First-principles data

Ta5Ni4P4 (space group I4/m); DFT (r2SCAN); incompressibility: 242 GPa
Sc6FeRh5 (space group Immm); DFT (r2SCAN); incompressibility: 141 GPa